When Hf₅CN₄ (R3̄m, rhombohedral) is calculated with GGA-PBEsol, the DOS within ~0.2 eV of EF is 0.295 states/eV per atom. We ran GGA-PBEsol on Ba2VTaO6 (P4/mmm) and found that its DOS within ~0.2 eV of EF is 0.282 states/eV per atom, its electron spin polarization in an energy window around EF is 55.39 %, its G_Hill is 106.7 GPa, its Young's modulus E in the Hill approximation is 263.8 GPa, its elastic modulus C11 is 324.9 GPa and its elastic modulus C12 is 114.0 GPa.